Calculated properties

orthorhombic RbAgSe₄ (P2₁2₁2₁), N(Se) defect, Wyckoff site 4a, x = 0.14, y = 0.36, z = 0.82 by r²SCAN+rVV10 with HSE06 band edges → emission FWHM at 300 K for hole capture in charge state -1 0.38 eV